Simulation summary

Calculations on a neutral indium vacancy (V_{In}) in rhombohedral Na2Li4InSb (space group R-3m) (32-atom simulation cell) with GGA-PBEsol yield a mean outward shift of the defect site's first shell of neighbours of 0.081 Å and a largest shift of a host atom of 0.222 Å.
Calculations on a neutral potassium vacancy (V_{K}) in rhombohedral KRbSn2O3 (space group R-3m) (28-atom simulation cell) with LDA yield a mean outward shift of the defect site's first shell of neighbours of 0.178 Å and a largest shift of a host atom of 0.178 Å.
With LDA, we obtain for a neutral Si vacancy in SnSiGe2 (space group P-4m2) (32-atom cell) a mean outward shift of the defect site's first shell of neighbours of -0.408 Å and a largest shift of a host atom of 0.451 Å.
Calculations on a neutral oxygen vacancy (V_{O}) (site 1 of 2) in orthorhombic LAO (LaAlO3) (space group Imma) (40-atom simulation cell) with GGA-PBE yield a mean outward shift of the defect site's first shell of neighbours of 0.008 Å and a largest shift of a host atom of 0.054 Å.
Calculations on a neutral osmium-on-phosphorus antisite (Os_{P}) in marcasite-type osmium diphosphide (24-atom simulation cell) with GGA-PBE yield a mean outward shift of the defect site's first shell of neighbours of 0.074 Å and a largest shift of a host atom of 0.156 Å.
Calculations on a neutral Ga-on-P antisite in zinc-blende GaP (space group F-43m) (32-atom cell) with GGA-PBEsol yield a mean outward shift of the defect site's first shell of neighbours of 0.064 Å and a largest shift of a host atom of 0.064 Å.
Calculations on a neutral S vacancy (site 2 of 8) in HfZrSn2S8 (space group P3m1) (36-atom cell) with PBE+D3(BJ) yield a mean outward shift of the defect site's first shell of neighbours of 0.035 Å and a largest shift of a host atom of 0.692 Å.
With GGA-PBEsol, we obtain for a neutral scandium vacancy (V_{Sc}) (site 2 of 3) in monoclinic YSc3InN5 (space group Cm) (30-atom simulation cell) a mean outward shift of the defect site's first shell of neighbours of 0.183 Å and a largest shift of a host atom of 0.243 Å.
Calculations on a neutral selenium vacancy (V_{Se}) (site 3 of 3) in trigonal ordered In0.75Ga0.25Te0.25Se0.75 (space group P3m1) (32-atom simulation cell) with PBE+D3(BJ) yield a mean outward shift of the defect site's first shell of neighbours of -0.283 Å and a largest shift of a host atom of 0.285 Å.
Calculations on a neutral S-on-Se antisite in Cd3ZnS3Se (space group Ima2) (32-atom cell) with GGA-PBEsol yield a mean outward shift of the defect site's first shell of neighbours of -0.082 Å and a largest shift of a host atom of 0.091 Å.
With GGA-PBE, we obtain for a neutral antimony-on-aluminum antisite (Sb_{Al}) (site 2 of 3) in monoclinic ordered In0.4Al0.6As0.2Sb0.8 (space group Cm) (30-atom simulation cell) a mean outward shift of the defect site's first shell of neighbours of 0.258 Å and a largest shift of a host atom of 0.275 Å.
Calculations on a neutral zinc vacancy (V_{Zn}) in trigonal ordered Mg0.5Cd0.25Zn0.25Te (space group P3m1) (32-atom simulation cell) with GGA-PBEsol yield a mean outward shift of the defect site's first shell of neighbours of -0.096 Å and a largest shift of a host atom of 0.440 Å.
With GGA-PBE, we obtain for a neutral nitrogen vacancy (V_{N}) (next to 1 Ga and 3 In) in monoclinic InGaAlN3 (space group Cm) (36-atom simulation cell) a mean outward shift of the defect site's first shell of neighbours of -0.121 Å and a largest shift of a host atom of 0.208 Å.
With rev-vdW-DF2, we obtain for a neutral Te vacancy (next to 3 Ta) in TaWTe4 (space group P-6m2) (24-atom cell) a mean outward shift of the defect site's first shell of neighbours of -0.221 Å and a largest shift of a host atom of 0.276 Å.
Calculations on a neutral oxygen vacancy (V_{O}) in cubic Ba2ZrSnO6 (space group Fm-3m) (40-atom simulation cell) with GGA-PBE yield a mean outward shift of the defect site's first shell of neighbours of -0.122 Å and a largest shift of a host atom of 0.385 Å.
With GGA-PBE, we obtain for a neutral zinc vacancy (V_{Zn}) (site 2 of 2) in trigonal CdZn2Se3 (space group P3m1) (24-atom simulation cell) a mean outward shift of the defect site's first shell of neighbours of -0.078 Å and a largest shift of a host atom of 0.261 Å.